First-principles data

| crystal | symmetry | system | functional | remark | result |
|---|---|---|---|---|---|
| HfC | Fm-3m | Cl trapped at a vacancy of C, Cl next to 6 Hf | DFT-r2SCAN | rough, from a coarse k-mesh | Ω_rel 9.9 Å3 |
| 4H-SiC | P63mc | vacancy of C next to a vacancy of Si, in its lowest form at each charge | DD-r2SCAN | the spin is unsure; not checked against measurements | relaxation volume in charge state 0 -1.2 Å3; dE_f/dε for biaxial strain in the (001) plane, tension positive, q = 0 7 meV/%; rate of change of the formation energy with uniaxial-stress tensile strain along [100], q = 0, lowest value over orientations -25 meV/%; rate of change of the formation energy with uniaxial-stress tensile strain along [100], q = 0, highest value over orientations 58 meV/% |
| bixbyite In2O3 | Ia-3 | Mg on In's site next to N on O's site, in its lowest form at each charge | DFT-r2SCAN | not checked against measurements | ΔV_rel (q = +1, E_F = E_V) -0.4 Å3; relaxation volume for q = +1, E_F at the CBM 5.0 Å3 |
| cubic AlAs | - | Be-Be pair (Be_Al–Be_Al), lowest-energy configuration for each charge state | DD-r2SCAN | not checked against measurements | ΔV_rel (q = -1, E_F = E_V) -18.9 Å3; relaxation volume for q = -1, E_F at the CBM -16.0 Å3; minimum dE_f/dε over defect orientations for biaxial tensile strain in the (001) plane, q = -1, E_F at the VBM 90 meV/%; (dE_f/dε_∥)_max over orientations, (001) biaxial strain, tension positive, q = -1, E_F = E_VBM 109 meV/%; strain sensitivity of the defect formation energy under [110] uniaxial tensile stress, signed minimum over orientations (q = -1, Fermi level at VBM) 33 meV/%; max. dE_f/dε over orientations (uniaxial stress ∥ [110], tensile ε > 0, q = -1, E_F = E_VBM) 72 meV/% |
| monoclinic ZrO2 | - | C-Sr pair (C_O–Sr_Zr), lowest-energy configuration for each charge state | DFT-HSE06 | not checked against measurements | ΔV_rel (q = -1, E_F = E_V) 16.0 Å3; relaxation volume for q = -1, E_F at the CBM 16.6 Å3 |
| diamond-cubic Ge | Fd-3m | Al-S pair (Al_Ge–S_Ge), lowest-energy configuration for each charge state | DFT-HSE06 | - | relaxation volume in charge state 0 4.6 Å3; dE_f/dε for biaxial strain in the (001) plane, tension positive, q = 0 -27 meV/%; rate of change of the formation energy with uniaxial-stress tensile strain along [110], q = 0, lowest value over orientations -34 meV/%; rate of change of the formation energy with uniaxial-stress tensile strain along [110], q = 0, highest value over orientations 7 meV/% |
| zincblende BAs | - | Be-C pair (Be_B–C_As), lowest-energy configuration for each charge state | DFT-r2SCAN | not checked against measurements | relaxation volume in charge state 0 -10.0 Å3; dE_f/dε for biaxial strain in the (001) plane, tension positive, q = 0 135 meV/%; rate of change of the formation energy with uniaxial-stress tensile strain along [110], q = 0, lowest value over orientations 43 meV/%; rate of change of the formation energy with uniaxial-stress tensile strain along [110], q = 0, highest value over orientations 90 meV/% |
| ZB GaAs | - | antisite Ga on the As sublattice, lowest-energy configuration for each charge state | DFT-HSE06 | - | ΔV_rel (q = -1, E_F = E_V) 5.6 Å3; relaxation volume for q = -1, E_F at the CBM -13.2 Å3; strain derivative of the defect formation energy, dE_f/dε, for biaxial tension in the (001) plane, q = -1, E_F at the VBM -29 meV/%; strain sensitivity of the defect formation energy under [110] uniaxial tensile stress, signed minimum over orientations (q = -1, Fermi level at VBM) -34 meV/%; max. dE_f/dε over orientations (uniaxial stress ∥ [110], tensile ε > 0, q = -1, E_F = E_VBM) 6 meV/% |